- ReMoS4, 2D sheet, +4.5% biaxial strain in its plane: optB88-vdW vacuum work function 4.7 eV
- AgSbGa2S5, sheet: PBEsol+D3(BJ) (remark: doubtful) vacuum work function 3.9 eV